C16H21ClNRu [P-1] was studied in r²SCAN+rVV10, where its splitting of the top two valence bands equals 0.51 eV.

Within r²SCAN, SrAu11Ge [C2/m, No. 12] is found to have a σ_abs/V for a small spherical nanoparticle in water at λ = 400–700 nm of 24 μm²/μm³ and a σ_abs/V for a small spherical nanoparticle in water at λ = 700–1350 nm of 3.6 μm²/μm³.

Within r²SCAN, Lu7Ni2Te2 [Imm2, No. 44] is found to have a shear modulus G of 36.7 GPa, an elastic modulus (E) of 93.5 GPa, a Poisson's ratio (μ) of 0.27, a crystallographic density Dx of 9.91 g/cm^3, a bulk modulus −V(∂P/∂V) of 68.5 GPa and a universal anisotropy factor AU of 0.21.

Pu2Br3F [C2/m, No. 12] was studied in r²SCAN+rVV10, where its net magnetization equals 2.0 μB per atom.